First-principles data

Within PBE+D3, In₂GaAlAs₂P₂ (Pmm2, #25) (1 + 1 superlattice) is found to have a mh* (harmonic average over directions) of 0.149 m₀.
Within BLYP, ZnInPS (R3m) is found to have a mh* (harmonic average over directions) of 0.153 m₀.
Ge₄SSe₃ (Pm, #6) was studied in LDA, where its mh* (harmonic average over directions) equals 0.544 m₀.
Within LDA, BaSrHfSnO6 (R-3m) (2 + 2 superlattice) is found to have a mh* (harmonic average over directions) of 1.110 m₀.